According to HSE06 hybrid DFT, the (11$\bar{2}$0) face of ordered In$_{0.5}$Ga$_{0.5}$Sb (#156) (6.7 Å slab) has a CBM depth below vacuum of 4.24 eV.